First-principles data

SevenNet-l3i5 (machine-learned potential) gives LaYMnRh2 (Pmmn) a formation energy of -0.64 eV/atom.